First-principles data

r²SCAN+rVV10 gives C7H12N4O5 [P2_1] a volume per atom of 8.3 Å^3/atom. r2SCAN meta-GGA predicts that SnCuPt2 [I4/mmm] has a volume per atom of 15.5 Å^3/atom.